- bare Rh(111) slab, Cr atom (in C4CrO4; bonded to 4 C, and to 3 Rh of the surface) of reacted Cr(CO)6 (split into C4CrO4 (on Rh) and 2 × CO (on Rh)), surface coverage 1.01 nm⁻²: RPBE ΔSCF on r²SCAN+rVV10 geometries (remark: not checked against measurements; other products may be lower; less sure for a transition metal in a compound) core-level Cr 2p3/2 binding-energy shift (relative to Cr bonded to 6 C in gaseous Cr(CO)6, after adding the adsorbate-free surface's work function) -2.70 eV